Formula & Case & Theory & ECN of Te & Mean bond length at Te sites [Å] & ECN of Hf & Mean bond length at Hf sites [Å] & ECN of Zr & Mean bond length at Zr sites [Å] \\
\hline
tellurium-doped Hf0.5Zr0.5O2, orthorhombic, space group Pbcn (No. 60), 12.5% cation-site doping & zero stress, one Hf14Zr14Te4O64 special quasirandom structure (SQS) & r²SCAN+rVV10 & 4.8 & 2.066 & 5.9 & 2.090 & 6.0 & 2.109 \\